* ZrHf2S4Se2 [P3m1], +0.5% biaxial strain in the (0001) plane: PBE+D3(BJ) orientationally averaged effective hole mass (harmonic average) 0.310 m_e, strain energy E_s 0.462 meV per atom, average in-plane stress (tensile positive) 0.773 GPa
* hexagonal ZnS, started as wurtzite: PW91 computed minimum direct energy gap 2.263 eV; vs experiment: band gap = 3.91 eV (2H, 2 K, gap at Gamma)
* hexagonal RuIr [#187], -1% biaxial strain in the (0001) plane: r2SCAN+rVV10 average DOS within approximately ±0.2 eV of the Fermi level 0.850 states/eV per atom, mean carrier speed at the Fermi energy 5.807 10⁵ m/s, strain energy E_s 7.091 meV per atom, average in-plane stress (tensile positive) -8.211 GPa
* rhombohedral ScAlO₃ [#161], +1% uniaxial strain along [1-100]: DFT-r2SCAN mean transverse normal strain -0.315 %